{"compound": "Zr2Cu2GeSiP2", "space_group": "P-4m2", "system": "neutral P-on-Ge antisite, 32-atom cell", "method": "PBEsol", "density of states within about 0.4 eV of the Fermi level [states/eV per atom]": 0.232}
{"compound": "TiNb2TaC4", "space_group": "P4/mmm", "system": "neutral C vacancy (next to 4 Nb and 2 Ta), 32-atom cell, from the pure elements", "method": "PBEsol", "remark": "doubtful", "formation energy [eV]": 0.22}
{"compound": "LaHfSbO6", "space_group": "P312", "system": "(11-20) surface, 10.8 Å film", "method": "HSEsol", "calculated smallest direct gap [eV]": 4.444}
{"compound": "WTi3Si8", "space_group": "C222, #21", "method": "LDA", "density of states within about 0.4 eV of the Fermi level [states/eV per atom]": 0.346}
{"compound": "BiFe2Ba3O9", "space_group": "P-3m1, #164", "system": "neutral Bi-on-Fe antisite defect, supercell of 30 atoms", "method": "r2SCAN", "mean outward shift of the defect site's first shell of neighbours [Å]": 0.080, "largest shift of a host atom [Å]": 0.164}
{"compound": "AgVTiZr3", "space_group": "I4/mmm, #139", "method": "LDA", "remark": "doubtful: it includes the strain energy of another functional's geometry", "energy of mixing from Zr3Ti2Ag and Zr3V2Ag in the P4/mmm structure [meV/atom]": 19.05}
{"compound": "fluorite-type PtSn2", "space_group": "Fm-3m", "system": "Ru substituting for Sn, 1 in 16", "method": "PBEsol", "remark": "doubtful", "substitution energy [eV]": 2.00}
{"compound": "Al2Ga3ScN6", "space_group": "P-4m2, #115", "system": "neutral Ga vacancy (site 1 of 2), supercell of 48 atoms", "method": "PBEsol", "remark": "doubtful: the cell, or its vacuum, may be too small for this result", "net spin moment of the cell [μB]": 1, "largest spin moment on one atom [μB]": 0.366}
{"compound": "Co2AlSi2", "space_group": "P-3m1", "system": "Mn substituting for Al, 1 in 6", "method": "r2SCAN", "lattice constant a [Å]": 3.898, "lattice constant c [Å]": 4.584, "mean distance from the doped site to its 6 nearest neighbours [Å]": 2.375, "change in volume per atom [%]": 0.261}
{"compound": "WPO5", "space_group": "C2/c, #15", "method": "PBEsol", "density of states within about 0.4 eV of the Fermi level [states/eV per atom]": 0.410}
{"compound": "Co3Rh", "space_group": "Pm-3m, #221", "system": "Nb replacing Rh, substitution level 1/8", "method": "HSE06", "density of states within about 0.4 eV of the Fermi level [states/eV per atom]": 0.360, "spin polarisation near the Fermi level [%]": -36.54, "net spin moment of the cell [μB]": 54.66, "largest spin moment on one atom [μB]": 2.163}
{"compound": "YScAgZn", "space_group": "F-43m", "system": "(110) surface, 4.9 Å film", "method": "AM05", "remark": "doubtful: it includes the strain energy of another functional's geometry", "surface energy [J/m2]": 1.30}